Calculated properties

Crystal  Theory  Result
R-3 CaSnO3(01-12) on I4/mmm Cs2HgO2(101)  r2SCAN+rVV10 with HSE06 band edges  VBM of the film relative to the substrate -0.812 eV; CBM of the film relative to the substrate 0.583 eV
Pnma La2TiO5(100) on top of Fd-3m Si(100), coincidence cell 2  r2SCAN+rVV10 with HSE06 band edges  VBM of the film relative to the substrate -3.25 eV; CBM of the film relative to the substrate 0.732 eV
P4/nmm BaZrN2(001) on top of F-43m GaP(110)  r2SCAN+rVV10 with HSE06 band edges  VBM of the film relative to the substrate 1.23 eV; CBM of the film relative to the substrate 0.999 eV
Fddd RuGa2(111) on Pnma CaH2(011)  r2SCAN+rVV10 with HSE06 band edges  VBM of the film relative to the substrate 3.36 eV; CBM of the film relative to the substrate -0.179 eV
Pmmn CrSBr(001) on top of P4mm BaTiO3(110)  r2SCAN+rVV10 with HSE06 band edges  VBM of the film relative to the substrate 0.00482 eV; CBM of the film relative to the substrate -1.55 eV
Fd-3m Ge(110) on top of Imma SiB3(110)  r2SCAN+rVV10 with HSE06 band edges  VBM of the film relative to the substrate 1.14 eV; CBM of the film relative to the substrate -0.380 eV
Fm-3m Na2S(111) on top of Pn-3m SiC2N4(111)  r2SCAN+rVV10 with HSE06 band edges  VBM of the film relative to the substrate 0.779 eV; CBM of the film relative to the substrate -1.20 eV
Fm-3m NaCl(100) on Immm Rb2PtS2(001)  r2SCAN+rVV10 with HSE06 band edges  VBM of the film relative to the substrate -4.75 eV; CBM of the film relative to the substrate -0.471 eV
F-43m BeS(110) on P63mc CdSe(11-20)  r2SCAN+rVV10 with HSE06 band edges  VBM of the film relative to the substrate -0.790 eV; CBM of the film relative to the substrate 1.83 eV
P-4m2 InGaSb2(100) [zincblende (110)] on top of I41/amd ScVO4(100)  r2SCAN+rVV10 with HSE06 band edges  VBM of the film relative to the substrate 3.91 eV
Fdd2 Au2O3(110) on top of F-43m GaAs(100), coincidence cell 2  r2SCAN+rVV10 with HSE06 band edges  VBM of the film relative to the substrate -0.956 eV; CBM of the film relative to the substrate 0.239 eV
P63/mmc MoSe2(0001) on top of F-43m LiAlSi(110)  r2SCAN+rVV10 with HSE06 band edges  VBM of the film relative to the substrate -0.970 eV; CBM of the film relative to the substrate -0.0318 eV